First-principles data

With LAK ΔSCF on r2SCAN geometries, we obtain for an In atom (with a share of the trapped electrons; neighbours O at 2.10, 2.16, 2.25 and 2.26 Å; nearest metal Ga at 2.63 Å; 1.86 Å from the defect) at an O vacancy (charge 0; the missing O was bonded to 2 In and 1 Ga; nearest metals Ga at 1.7 Å, In at 1.9 Å, In at 2.7 Å, In at 3.5 Å and In at 3.6 Å) in amorphous InGaZnO4 (remark: not checked against measurements; a learned potential made the glass) an In 3d core-level binding energy shift relative to the In average in the defect-free film of -0.62 eV.